Task: estimate the HSE06-D3(BJ)//r²SCAN+rVV10 result for the reaction O-H* + MoCl5 → O-MoCl4* + HCl at a full inhibitor layer of bis(dimethylamino)dimethylsilane (bound by SiMe2(NMe2)2 + H* → SiC4H12N* + C2H7N; 0.7 per nm²) on methylated a-SiO2 representing SiOCH, with surface densities of 2.8 nm⁻² for Si-CH3 and 1.4 nm⁻² for OH (1.45 nm² cell) (remark: not checked against measurements; its electronic state is in doubt; one patch of a glass that a learned potential made; the slab may have a lower form).
Answer: transition-state energy relative to the separated reactants 1.66 eV and change in transition-state energy due to the inhibitor (inhibited − uninhibited, most favorable site on each) 1.89 eV

Task: estimate the optB88-vdW//r²SCAN+rVV10 result for the reaction [C4H9N]H* + HfCp(NMe2)3 → [C4H9N]Hf(C5H5)(NMe2)2* + HNMe2 (HfCp(NMe2)3 = (cyclopentadienyl)tris(dimethylamido)hafnium) at a full inhibitor layer of butylamine (bound by BuNH2 → C4H10N* + ½ H2; 2.5 per nm²) on bare Ru(0001) slab (1.57 nm² cell) (remark: not checked against measurements; an unconfirmed saddle).
Answer: transition-state energy relative to the separated reactants 0.32 eV and activation energy Ea referenced to the adsorbed state 1.42 eV

Q: What does rev-vdW-DF2//r²SCAN+rVV10 give for the reaction O-H* + Hf(OtBu)4 → O-Hf(OtBu)3* + tBuOH (Hf(OtBu)4 = tetrakis(tert-butoxo)hafnium) at a full inhibitor layer of aniline (bound by aniline + OH* → C6H6N* + H2O; 4.2 per nm²), less one molecule per cell, on amorphous HfO2 with 6.7 OH per nm² (1.19 nm² cell) (remark: not checked against measurements; a surface atom is drawn up, over an unknown barrier; an unconfirmed saddle; one patch of a glass that a learned potential made)?
A: The transition-state energy relative to the separated reactants is 0.63 eV and the change in transition-state energy due to the inhibitor (inhibited − uninhibited, most favorable site on each) is 2.14 eV.

Q: What does r²SCAN+rVV10 give for the reaction [C5H4N]* + Mo(CO)6 → [C5H4N]Mo(CO)5* + CO at a full inhibitor layer of pyridine (bound by pyridine → C5H4N* + ½ H2; 4.7 per nm²) on bare W(110) slab (1.48 nm² cell) (remark: not checked against measurements; a higher saddle may lie on the way)?
A: The transition-state energy relative to the separated reactants is 2.45 eV and the activation energy Ea referenced to the adsorbed state is 2.89 eV.

Task: estimate the optB88-vdW//r²SCAN+rVV10 result for the reaction [C2H3O2]* + MoO2(acac)2 → acac* + [C2H3O2]MoO2(acac) (MoO2(acac)2 = bis(acetylacetonato)dioxomolybdenum) at a full inhibitor layer of acetic acid (bound by AcOH + NH2* → C2H3O2* + NH3; 4.3 per nm²), less one molecule per cell, on non-crystalline Si3N4 with 4.3 surface NH2 and 4.3 surface NH per square nanometer (1.16 nm² cell) (remark: not checked against measurements; a higher saddle may lie on the way; a structure isn't fully relaxed; from a constrained structure, not a true saddle; its edge-sharing tetrahedra may be unusually reactive; one patch of a glass that a learned potential made; the slab has a lower form).
Answer: transition-state energy relative to the separated reactants 2.09 eV

Q: What does rev-vdW-DF2//r²SCAN+rVV10 give for the reaction O-H* + RuCpEt(CO)2 → O-Ru(C5H5)(CO)2* + C2H6 (RuCpEt(CO)2 = dicarbonyl(cyclopentadienyl)(ethyl)ruthenium) on amorphous Al2O3 surface bearing 7.2 OH groups per nm² (1.11 nm² cell) (remark: r2SCAN+rVV10 missed its lab check on barriers; one patch of a glass that a learned potential made; the saddle may be that of another motion; the slab has a lower form)?
A: The transition-state energy relative to the separated reactants is 0.87 eV.

Q: What does rev-vdW-DF2//r²SCAN+rVV10 give for the reaction Ru(EtCp)2 → C14H17Ru* + H* (by C-H scission; Ru(EtCp)2 = bis(ethylcyclopentadienyl)ruthenium) at a full inhibitor layer of pyrrole (bound by pyrrole → C4H4N* + ½ H2; 4.0 per nm²) on bare Cu(111) (1.48 nm² cell) (remark: not checked against measurements)?
A: The transition-state energy relative to the separated reactants is 1.08 eV, the activation energy Ea referenced to the adsorbed state is 2.00 eV and the change in transition-state energy due to the inhibitor (inhibited − uninhibited, most favorable site on each) is 0.74 eV.

Task: estimate the optB88-vdW//r²SCAN+rVV10 result for the reaction Ru(PhEt)(Et-chd) → Ru(PhEt)* + Et-chd* (Ru(PhEt)(Et-chd) = (1-ethyl-1,4-cyclohexadiene)(ethylbenzene)ruthenium) at a full inhibitor layer of butanethiol (bound by BuSH → C4H9S* + ½ H2; 5.6 per nm²), less one molecule per cell, on clean TiN(100) (1.78 nm² cell) (remark: not checked against measurements; a structure isn't fully relaxed; from a constrained structure, not a true saddle; the reference layer relaxed to a lower form).
Answer: transition-state energy relative to the separated reactants 3.89 eV, activation energy Ea referenced to the adsorbed state 4.78 eV and change in transition-state energy due to the inhibitor (inhibited − uninhibited, most favorable site on each) 3.91 eV